Cs₂PdPt₂Se₄ in Fmmm
functional: rev-vdW-DF2
theoretical band gap: 0.78 eV

ordered SnS₀.₅Te₀.₅(11-20) surface in R-3m, 4.3 Å thick film
functional: DFT (PBEsol)
theoretical band gap: 1.10 eV

YCd₄SbS₂O₂ in P4/mmm
functional: LAK
theoretical band gap: 0.00 eV

W2NbC3 in Cm
functional: SCAN
theoretical band gap: 0.00 eV

ordered SnS₀.₅Se₁.₅ in Pc, two-dimensional crystal, 2 ML
functional: HSE06@PBE
theoretical band gap: 1.51 eV

ordered Sn₀.₅Ge₀.₅Te₀.₂₅Se₁.₇₅, two-dimensional crystal
functional: r2SCAN+D3(BJ)
theoretical band gap: 0.18 eV

Ba₃Pb₂Ge₇ in C2/m
functional: DFT (r2SCAN)
theoretical band gap: 0.00 eV

Au₄In₄Sn₃Sb in Pm
functional: optB88-vdW
theoretical band gap: 0.00 eV